Computed values

orthorhombic SnSc2P [Cmcm, no. 63] by PET-OMat-S (machine-learned potential) -> shear modulus (Hill average) 40.13 GPa, Young's modulus (Hill average) 103.1 GPa, Poisson's ratio (Hill average) 0.284, longitudinal speed of sound in a polycrystal 5.375 km/s, transverse speed of sound in a polycrystal 2.950 km/s, elastic Debye temperature 351.7 K